{"compound": "Ca2Sb2SeSr2", "space_group": "I4/mmm, tetragonal", "method": "TPSSh", "volume per atom [A^3/atom]": 35.1}
{"compound": "O3SbSr", "space_group": "C2/m, monoclinic", "method": "SevenNet-l3i5 (machine-learned potential)", "formation energy from the elements [eV/atom]": -2.03}
{"compound": "tetragonal TlInTe2", "space_group": "I4/mcm", "method": "PET-OMAD-S (machine-learned potential)", "Voigt–Reuss–Hill shear modulus [GPa]": 12.92, "Young's modulus (Voigt–Reuss–Hill average) [GPa]": 32.80, "elastic stiffness coefficient c11 [GPa]": 34.24, "elastic stiffness coefficient c12 [GPa]": 16.08, "elastic stiffness coefficient c13 [GPa]": 15.60, "elastic stiffness coefficient c33 [GPa]": 54.28}
{"compound": "B4N5Sc", "space_group": "Imm2, orthorhombic", "method": "DFT-HSE06", "theoretical minimum vertical band gap [eV]": 1.166, "median photon energy hν for optical transitions [eV]": 9.389}